Calculated properties

* BaSrCa2Pt [P2/m], La substituting for Ca, 1 in 12: r2SCAN unit cell dimension a 5.772 Å, lattice parameter b 5.810 Å, unit-cell parameter c 6.051 Å, average distance from the impurity site to the 2 nearest atoms 2.833 Å, volumetric strain based on volume per atom 0.543 %
* TiSi2 [P3212], Ni substituting for Si, 1 in 18: r2SCAN unit cell dimension a 4.702 Å, unit-cell parameter c 6.565 Å, average distance from the impurity site to the 10 nearest atoms 2.629 Å, volumetric strain based on volume per atom -0.092 %
* Sr2Pd3ZnSi4 [P-4m2, No. 115], arsenic-on-silicon substitution (site 2 of 3), 12.5% As doping: r2SCAN unit cell dimension a 4.309 Å, unit-cell parameter c 10.13 Å, average distance from the impurity site to the 4 nearest atoms 2.550 Å, volumetric strain based on volume per atom 1.361 %
* Ca2CuZn4Ge3 [C222, No. 21]: PBEsol unit cell dimension a 5.750 Å, lattice parameter b 5.757 Å, unit-cell parameter c 10.78 Å